ZrSiC2 in R3m, rhombohedral was studied in GW (G₀W₀@PBEsol), where its calculated direct band gap equals 1.426 eV. Within PBE+D3(BJ), W3MoS2Se6 in P3m1, trigonal (-1% uniaxial strain along [1-100]) is found to have a calculated direct band gap of 1.081 eV.